When In4PAsSb2 (space group P3m1) (-2.25% biaxial strain in (0001), no Poisson relaxation) is calculated with PBE, the strain energy per atom is 11.25 meV/atom and the average in-plane stress (tensile positive) is -2.602 GPa.
When delafossite CuInO2 (space group R-3m) ((11-20) plane strained biaxially by +1.6%) is calculated with SevenNet-l3i5 (machine-learned potential), the strain energy per atom is 5.320 meV/atom and the average in-plane stress (tensile positive) is 3.712 GPa.
We ran PBE+D3 on Al2AsP (space group P3m1) (+3% biaxial strain in the (10-10) plane, other dimensions held) and found that its strain energy per atom is 21.78 meV/atom and its average in-plane stress (tensile positive) is 4.996 GPa.
We ran PET-OMAD-S (machine-learned potential) on Cu6InSn (space group P4/mmm) (-1% biaxial strain in the (001) plane) and found that its strain energy per atom is 0.972 meV/atom and its average in-plane stress (tensile positive) is -1.167 GPa.